First-principles data

At the rev-vdW-DF2 level, Ru(Me-amd)(CO)2 adsorbed on Al-terminated RuAl(100) (Me-amd: N,N'-dimethylacetamidinate) (remark: some starts fell apart, so it may be short-lived) shows a Ru-N bond length within the adsorbate of 2.39 Å, a longest C-N bond length within the adsorbate of 1.47 Å, a longest Ru-C bond length within the adsorbate of 2.40 Å, a C-C bond length within the adsorbate of 1.51 Å and a longest C-O bond length within the adsorbate of 1.40 Å.